Simulation summary

## tetragonal AlCoLa$_{2}$Mg in P4/mmm, tetragonal
DFT (r2SCAN) results
nearest-neighbour bond length d(Co–Al): 2.36 Å
nearest-neighbour bond length d(La–Co): 2.65 Å
nearest-neighbour bond length d(La–Mg): 3.55 Å

## BaYCu2O5 in P4/mmm
DFT (r2SCAN) results
nearest-neighbour bond length d(Cu–O): 1.96 Å
nearest-neighbour bond length d(Y–O): 2.39 Å
nearest-neighbour bond length d(Ba–O): 2.73 Å

## CoPt2Te6 in C2/m
r2SCAN+rVV10 results
nearest-neighbour bond length d(Co–Te): 2.54 Å
nearest-neighbour bond length d(Pt–Te): 2.67 Å

## rhombohedral HfLi$_{3}$S$_{8}$Sc$_{3}$ in R$\bar{3}$m, rhombohedral
DFT (r2SCAN) results
nearest-neighbour bond length d(Hf–S): 2.55 Å
nearest-neighbour bond length d(Sc–S): 2.58 Å
nearest-neighbour bond length d(Li–S): 2.66 Å

## BaSr2O in Fd-3m
r2SCAN+rVV10 results
nearest-neighbour bond length d(Sr–O): 2.40 Å
nearest-neighbour bond length d(Ba–Sr): 4.61 Å

## monoclinic K$_{2}$MnSe$_{6}$U$_{2}$ in C2/m, monoclinic
r2SCAN+rVV10 results
nearest-neighbour bond length d(Mn–Se): 2.75 Å
nearest-neighbour bond length d(U–Se): 2.83 Å
nearest-neighbour bond length d(K–Se): 3.27 Å

## cubic Cl$_{12}$CsNa$_{3}$Sr$_{4}$ in Im$\bar{3}$, cubic
r2SCAN+rVV10 results
nearest-neighbour bond length d(Na–Cl): 2.73 Å
nearest-neighbour bond length d(Sr–Cl): 2.86 Å
nearest-neighbour bond length d(Cs–Cl): 3.79 Å

## orthorhombic O$_{2}$SrZn in Pna2$_{1}$, orthorhombic
DFT (r2SCAN) results
nearest-neighbour bond length d(Zn–O): 1.95 Å
nearest-neighbour bond length d(Sr–O): 2.36 Å